First-principles data

According to r²SCAN ΔSCF on r²SCAN+rVV10 geometries, an Al atom (in CH3Al; bonded to C, and to 3 Rh of the surface) of the adsorbed product of the step AlMe2* → AlMe* + Me* (earlier: AlMe3 monomer dissociates at its bond to Me) on Rh(111) (clean surface) (adsorbed at a surface density of 1.01 × 10¹⁴ per cm²) (remark: its lab check passed, but had no case like this; its calibration, in a metal, may not carry over; the product may have lower forms) has an Al 2p3/2 core-level binding energy relative to E_F (calibrated against one experimental peak) of 72.14 eV.
According to r²SCAN with semicore states, an O atom (bonded to 2 Ga and 1 Zn at 1.81 to 2.27 Å) in gallium zinc oxide (amorphous, 5 Ga per 1 Zn) (pristine, quenched model 6) (remark: such values missed their lab check; a learned potential made the glass; the sign means little, as η is near 1) has a ¹⁷O quadrupolar coupling constant C_Q of -3.72 MHz.
According to LAK on r²SCAN geometries, a Ga atom (bonded to 4 O; 2.79 Å from the defect) at interstitial H (charge -1; as a hydroxyl; nearest metals Zn at 2.6 Å, In at 2.7 Å, Ga at 2.8 Å, Zn at 2.8 Å and In at 2.8 Å) in amorphous In-Ga-Zn oxide (In:Ga:Zn = 5:1:6) (remark: such values missed their lab check; a learned potential made the glass; it may ionize in a larger cell; metals trap two of the electrons, and in HSE06 such forms are almost never as stable as charge +1) has a ⁷¹Ga C_Q of -5.6 MHz.
According to r2SCAN meta-GGA, an O vacancy with added N near the interface of amorphous HfO2 on amorphous In3GaZn2O8 (0.1 Å into the amorphous HfO2 from interface 1) (remark: one site in one model; includes a wider rearrangement of the stack; the same calculation in HSE06 missed its lab check) has a +5/+4 CTL referenced to the VBM of amorphous In₃GaZn₂O₈ of 0.69 eV and a +5/+1 CTL referenced to the VBM of amorphous In₃GaZn₂O₈ of 0.65 eV.
At the RPBE on rescaled r²SCAN geometries level, a free-standing (112̄0) nanofilm (thickness 0.65 nm) of molybdenum monophosphide (space group P6̄m2) (thickness: 4 atomic layers, top-side adsorbate: ordered N at 5.6 atoms/nm², temperature: 300 K, transport direction: [0001]) (remark: not checked against measurements; functionals differ widely on its moments) shows a ballistic-limit G/W (chemical potential shift Δμ = -0.2 eV) of 4.46 G₀/nm, a ballistic-limit G/W (chemical potential shift Δμ = -0.1 eV) of 5.01 G₀/nm, a ballistic-limit G/W (chemical potential shift Δμ = +0.1 eV) of 5.08 G₀/nm and a ballistic-limit G/W (chemical potential shift Δμ = +0.2 eV) of 4.65 G₀/nm.
At the PBEsol (partly with r²SCAN force constants) + T-matrix and Boltzmann transport level, a copper substitutional on zinc (Cu_Zn) in wurtzite zinc(II) oxide (1 × 10^20 defects per cm^3, each with charge +1 and 2 unpaired electrons, no phonon scattering by free carriers) (remark: the same calculation in r2SCAN missed its lab check on dopants that give free carriers; leaves out scattering by the defect's spin or reorientation; the change in the bonds probably reaches beyond the atoms calculated; from a small supercell, whose images affect the defect strongly; sensitive to a small gap between the defect's levels) shows a mean phonon-defect scattering rate at 1.5 THz (mass perturbation only) of 0.00084 ns⁻¹, a mean phonon-defect scattering rate at 2 THz (mass perturbation only) of 0.0032 ns⁻¹, a mean phonon-defect scattering rate at 3 THz (mass perturbation only) of 0.045 ns⁻¹ and a mean phonon-defect scattering rate at 4 THz (mass perturbation only) of 0.065 ns⁻¹.
At the r²SCAN+rVV10 level, the etch step (*N)2(*NH)Si(OH) + H2O(g) + H2O(g) → (*N)(*NH)Si(OH)2 + *NH + H2O(g) (H2O breaking the Si-N back bond (to *N), with a second H2O as the proton's relay) on amorphous Si₃N₄ substrate covered with NH₂ at 4.3 per nm² and NH at 4.3 per nm² (fourfold-coordinated Si, initially 1.64 Å from O and 1.71/1.79/1.86 Å from its N neighbors, 1.86 Å bond dissociates, 1.16 nm² simulation cell) (remark: its edge-sharing tetrahedra may be unusually reactive; one patch of a glass that a learned potential made; one site of one small amorphous model; the surface is metastable, as it has a lower form) shows a ΔZPE of reaction (isolated reactants to isolated products) of 0.13 eV.
According to rev-vdW-DF2, COOH* → CO₂* + H* on Al/Cu-terminated η2-CuAl(001) (axes b < c < a) has a breaking O-H bond distance at the TS of 1.24 Å, a rigid-slab imaginary frequency at the first-order saddle point, given as a positive number of 1269 1/cm, a net QTAIM charge on the adsorbate in the transition state of -1.51 e and a ΔZPE‡ (forward) of -0.20 eV.
At the HSE06 hybrid DFT level, the tin–tungsten complex (Sn_Hf–W_Hf) in monoclinic hafnium dioxide (charge -2, spin 1, about C1 symmetry, nucleus: O with 3 Hf at 2.08 to 2.35 Å and 1 W at 2.21 Å, 2.21 Å from the atom with the most spin) shows an a_iso(¹⁷O) of -0.46 MHz, a ¹⁷O dipolar hyperfine coupling T (A∥ = a_iso + 2T) of -2.26 MHz, an e²qQ/h for ¹⁷O of -1.84 MHz, an EFG asymmetry (V_xx − V_yy)/V_zz of 0.65, a spin density integrated over the atom's Voronoi cell of 0.045 electrons and a N_p↑ − N_p↓ in the atom's PAW sphere of 0.007 electrons.
According to r2SCAN meta-GGA, an O atom (bonded to 2 Ga and 1 Zn; 3.44 Å from the defect) at interstitial H (charge -1; as H on metal; nearest metals Ga at 1.5 Å, Zn at 2.2 Å, Ga at 2.7 Å, Ga at 3.2 Å and Zn at 3.7 Å) in gallium zinc oxide (amorphous, 2 Ga per 1 Zn) (remark: such values missed their lab check; a learned potential made the glass; usually not the lowest form at this charge) has a ¹⁷O quadrupolar coupling constant C_Q of 5.38 MHz and an electric-field-gradient (EFG) asymmetry η of 0.39.
According to rev-vdW-DF2, Cl loss from CoCl₂* to give CoCl* and Cl* on the Si-terminated (111) facet of CoSi₂ already carrying 6.3 I adatoms per nm² (cell cross-section 1.12 nm^2) (remark: this method puts whole depositions too far uphill; the layer rearranges into a lower form than its reference; the layer has a lower arrangement that the search missed) has a ΔE_r (each adsorbed species calculated separately) of -0.49 eV.
At the PBEsol on HSE06 geometries level, F on O's site next to Y on Zr's site in monoclinic ZrO2 (space group P21/c) (charge -1, spin 1/2, on the O site with 3 Zr at a mean 2.09 Å, about C1 symmetry, nucleus: Y with 6 O at 2.16 to 2.34 Å and 1 F at 2.24 Å, part of the defect, 4.24 Å from the atom with the most spin) shows a spin density integrated over the atom's Voronoi cell of 0.001 electrons.
According to PBEsol ΔSCF on HSE06 geometries, a C atom (bonded to 1 H at 1.11 Å and 3 Si at 1.92 to 1.93 Å; bonded to the added H; 2.3 Å into the 4H-SiC from the interface) at interstitial H (charge +1; 3.3 Å into the 4H-SiC from the interface) in a stack of nitrided SiO2 on 4H-SiC(11-20) (remark: atoms' shifts narrowly missed their lab check; one small model of the interface) has a C 1s core-level shift (CLS) referenced to the average binding energy inside the 4H-SiC with the defect absent of 1.53 eV, an initial-state contribution to the C 1s core-level shift relative to the mean line position inside defect-free 4H-SiC of 1.39 eV and a C 1s binding energy shift due to final-state effects, relative to the average inside the 4H-SiC with the defect absent of 0.14 eV.
At the r²SCAN+rVV10 on rescaled rev-vdW-DF2 geometries level, penetration of atomic phosphorus into the silicon-terminated (011) surface of IrSi (axes b < a < c, 1.3 P atoms/nm², from its most stable site up to 2.15 Å deep to that 2.15 to 4.3 Å deep) (remark: not checked against measurements; a host atom moved far off its site; metastable, as a structure with a displaced host atom lies over 1 eV lower; a whole plane shifted sideways, so it may depend on the slab's size; the saddle leads to a state with a displaced host atom; not the effective barrier, as the route passes a lower minimum that would trap the atom) shows a saddle-point energy relative to the initial site, ZPE not included of 1.56 eV.
At the harmonic transition-state theory on RPBE//rev-vdW-DF2 level, the reaction HCOOH* → COOH* + H* on Ru(10-15) precovered with 1.2 dmbd per nm² (1.69 nm² cell, dmbd: 2,3-dimethylbutadiene) (remark: an adsorbed state may be short-lived) shows a log10 of the rate constant of the forward reaction in s⁻¹ at 200 °C of 9.6, a log10 of the rate constant of the forward reaction in s⁻¹ at 300 °C of 10.2 and a log10 of the rate constant of the forward reaction in s⁻¹ at 400 °C of 10.6.
According to transition-state theory with Eckart tunneling on PW6B95-D3(BJ)//ωB97X-D3(BJ), the gas-phase proton-transfer reaction Ti(CH₃)Cl₃ + CH₃OH → Ti(CH₃O)(CH₃)Cl₂ + HCl (remark: the same calculation in ωB97M-V missed its lab check on rates) has a log10 of the high-pressure-limit rate constant (cm³ molecule⁻¹ s⁻¹) at 100 °C of -17.0, a log10 of the high-pressure-limit rate constant (cm³ molecule⁻¹ s⁻¹) at 200 °C of -16.4, a log10 of the high-pressure-limit rate constant (cm³ molecule⁻¹ s⁻¹) at 300 °C of -16.0 and a log10 of the high-pressure-limit rate constant (cm³ molecule⁻¹ s⁻¹) at 400 °C of -15.6.